Compound	Theory	Remark	Schottky barrier Φn [eV]	Schottky barrier Φp [eV]
tetragonal WSi2(001)/cubic Lu2O3(100) interface	r2SCAN+rVV10 with HSE06 band edges	this method failed a lab check: a barrier's change between two metals on one substrate	2.12	3.60